Task: estimate the DFT (PBEsol) result for a neutral oxygen vacancy (site 4 of 4) in CsBa2Nb3O10 [P4/mmm] (32 atoms/cell) (remark: doubtful: the moment doesn't fit the electron count, so bands are partly filled on this k-mesh).
Answer: total spin magnetic moment of the cell 1.125 μ_B and maximum local spin moment 0.125 μ_B

Q: What does DFT (PBEsol) give for FeIr3Ga2 [P4/mmm]?
A: The E_f is -0.25 eV per atom.

Q: What does r2SCAN+D3(BJ) give for a neutral S-on-Se antisite (site 3 of 3) in Hf2Zr2S5Se3 [Pm] (24-atom cell, from the pure elements)?
A: The formation energy E_f is -0.51 eV.

Task: estimate the hybrid DFT (HSE06) result for carbon-site phosphorus (next to 5 Nb) in TiNbCN [P-6m2] (x_P = 16.7%).
Answer: average DOS within approximately ±0.4 eV of the Fermi level 0.352 states/eV per atom

Q: What does DFT (PBEsol) give for Zn3Hg3Se4Te2 [Cm]?
A: The cell volume per atom is 27.3 Å³ per atom.

Task: estimate the DFT (LDA) result for SrLu2F8 [C2/m] (remark: doubtful: it includes the strain energy of another functional's geometry).
Answer: E_f -4.25 eV per atom

Task: estimate the DFT (PBEsol) result for selenium-site arsenic (site 2 of 7) in GeGa4Se7 [Pc] (substituted fraction x = 1/28).
Answer: ΔE_sub 1.64 eV

Task: estimate the r2SCAN+rVV10 result for a (100)-oriented surface of La3Ni7Cu2 [C2/m] (4.1 Å thin film).
Answer: work function φ 3.43 eV

Q: What does HSE12 give for Hg substituting for Cd in CsCdBiBr6 [P312] (1 in 6)?
A: The computed largest eigenvalue gap in the neighborhood of the Fermi level is 4.059 eV and the computed energy separation between the highest filled and lowest empty states is 4.059 eV.

Q: What does DFT (r2SCAN) give for Pt2Te [C2/m]?
A: The average DOS within approximately ±0.4 eV of the Fermi level is 0.429 states/eV per atom.

Q: What does hybrid DFT (HSE06) give for RaNa2SiS4 [I-42m]?
A: The onset energy of strong light absorption (abs. coeff. 10/μm) is 5.035 eV, the reflectivity R(λ = 589 nm) is 13.34 %, the index of refraction at 589 nm is 2.151, the optical constant k at λ = 589 nm is 0.000, the index of refraction at 193 nm is 2.620 and the optical constant k at λ = 193 nm is 1.438.

Q: What does DFT (PBEsol) give for V3Cr2 [I4/mmm]?
A: The cell volume per atom is 12.1 Å³ per atom.